PBEsol run on CGeSi₃ [R3m, No. 160] (remark: without LO-TO splitting) finished: top optical phonon = 727 cm⁻¹
LDA run on 3R-WS2 [R3m], +3.6% shear strain between [11-20] and [1-100] finished: energy relative to the unstrained cell = 7.076 meV/atom, shear stress = 3.728 GPa
vdW-DF run on Ca₃Ru₂Au [P4/mmm, No. 123] (remark: doubtful) finished: net moment = 0.3 μB per atom
PBEsol run on wurtzite magnesium telluride, sheared by +3% between the [112̄0] and [11̄00] axes (remark: without LO-TO splitting) finished: top optical phonon = 261 cm⁻¹
PBEsol run on ordered Ba₀.₅Ca₀.₅MoN [P4̄m2, No. 115] (remark: doubtful: two programs disagree under PBEsol) finished: Drude plasma energy (along c) = 2.295 eV, resistivity times mean free path, ρλ (along c) = 55.78 10⁻¹⁶ Ω m²
r2SCAN+D3(BJ)-ATM run on WReS₃Te [P3m1, No. 156] finished: density of states within about 0.2 eV of the Fermi level = 0.387 states/eV per atom
rVV10 run on C2H6Zn [P21/c], at 1 GPa finished: calculated smallest direct gap = 4.282 eV
MS-B86bl run on CsReCl₆ [R3̄, No. 148] finished: density of states within about 0.2 eV of the Fermi level = 0.650 states/eV per atom, spin polarisation near the Fermi level = 100 %, largest spin moment on one atom = 1.629 μB
LDA run on blue gold (AuIn₂) finished: lowest optical phonon at the zone centre (negative if imaginary) = 122.8 cm⁻¹
r2SCAN-L run on HfV₂Rh₉ [P3̄m1, No. 164], (0001) in-plane biaxial strain of +1.6%, no out-of-plane cell relaxation finished: density of states within about 0.4 eV of the Fermi level = 0.789 states/eV per atom
r2SCAN run on ZnCd4S2Se3 [R3m] finished: hole mass (harmonic mean over directions) = 0.315 m_e
HSE06 run on ZrZnInAl [Pmmm] (remark: without LO-TO splitting) finished: top optical phonon = 300 cm⁻¹